Calculations on the (001) surface of silver perrhenate (AgReO4) (I4_1/a, tetragonal) (11.6 Å film) with r2SCAN yield a surface formation energy of 0.28 J m-2.
With PET-OMat-S (machine-learned potential), we obtain for the (010) surface of NiPtSi2 (Pmc2_1, orthorhombic) (11.7 Å film) a surface formation energy of 1.83 J m-2.
Calculations on the (100) surface of HfO2 (P42/nmc) (9.0 Å film) with PBE+rVV10L (remark: doubtful: it includes the strain energy of another functional's geometry) yield a surface formation energy of 1.74 J m-2.
In experiments on SiC (phase not stated), the mean surface energy is 2.8 J/m² (ceramic). Calculations on the (010) surface of silicon carbide (SiC) (Cm, monoclinic) (8.4 Å film) with MACE-MPA-0 (machine-learned potential) yield a surface formation energy of 1.14 J m-2.
With SevenNet-l3i5 (machine-learned potential), we obtain for the (110) surface of FeRuV2 (P4/mmm, tetragonal) (6.2 Å film) a surface formation energy of 2.09 J m-2.
With PBE, we obtain for the (100) surface of AlGa2P2Sb (I-4m2, tetragonal) (4.1 Å film) a surface formation energy of 0.49 J m-2.
With MACE-MPA-0 (machine-learned potential), we obtain for the (010) surface of IrO4W (Cmmm, orthorhombic) (13.5 Å film) a surface formation energy of 0.83 J m-2.
With PBE+D3, we obtain for the (010) surface of GeSiO4 (Pc) (5.1 Å film) a surface formation energy of 0.83 J m-2.